DFT results

amorphous InGaZnO4 (cooled at 3 K/ps), Ga atom (bonded to 5 O; 3.84 Å from the defect) at an O vacancy holding one H (charge +1; as H on metal; the missing O was bonded to 1 In, 1 Ga and 2 Zn; nearest metals Zn at 1.8 Å, In at 2.2 Å, Zn at 2.3 Å, Zn at 3.0 Å and Ga at 3.1 Å) | LAK on r2SCAN geometries (remark: such values missed their lab check; a learned potential made the glass) | nuclear quadrupole coupling constant C_Q of ⁷¹Ga: -11.0 MHz